DFT results

Crystal & Space group & experiment & Functional & Shear modulus [GPa] & Modulus of elasticity in tension [GPa] & Poisson's ratio σ & Mass per unit volume [g cm⁻³] & Bulk modulus B [GPa] & Elastic anisotropy index Aᵁ \\
\hline
ErV2Al20 & Fd-3m & - & r2SCAN & 65.1 & 161 & 0.24 & 3.62 & 102 & 0.04 \\
monoclinic NaSbS$_{2}$ & - & NaSbS2 (β, NaCl type, high-temperature modification, Fm-3m): density = 3.6 g/cm³ (X-ray density) & r2SCAN & 15.9 & 39.8 & 0.25 & 3.56 & 24.6 & 1.3 \\